Simulation summary

formula	symmetry	case	functional	remark	work function [eV]
(10-11) intermetallic Ti2Ta surface	P6/mmm, hexagonal	9.1 Å thin film	r2SCAN+SOC	doubtful: a label or description may not fit the structure that was computed	4.5